Formula & Space group & Functional & Calculated E_gap [eV] & measured \\
\hline
Cu2GaAlSe4 & I-4, #82 & DFT-r2SCAN & 0.99 & CuAl0.5Ga0.5Se2 (alloy): band gap = 2.21 eV (single crystal, 10 K, from A exciton series, wavelength-modulated reflectivity) \\